Calculated properties

hafnon (HfSiO4), (110) facet, film thickness 7.0 Å | HSE06@PBE | calculated lowest direct bandgap: 6.109 eV
ordered In0.5Al0.5As0.5Sb0.5(11-20) surface (No. 156), film thickness 6.4 Å | DFT-PBE | calculated lowest direct bandgap: 0.873 eV
GeC5Si2 (Cm) | HSE06@PBE | calculated lowest direct bandgap: 2.674 eV
Al2GaAs3(11-20) surface (No. 156), film thickness 4.0 Å | DFT-PBEsol | calculated lowest direct bandgap: 1.867 eV
Na4SSe (P4/mmm), (101) surface, 7.7 Å film | DFT-PBEsol | calculated lowest direct bandgap: 2.215 eV
ordered In0.5Ga0.5S0.5Se0.5 (No. 160) | DFT (LDA) | calculated lowest direct bandgap: 0.670 eV
AlGa5As6 (Cm), (010) surface, 12.2 Å film | HSE06@PBE | calculated lowest direct bandgap: 1.627 eV
alpha-GeTe (R3m), (11-20) surface, 8.4 Å film | DFT-PBE | calculated lowest direct bandgap: 0.822 eV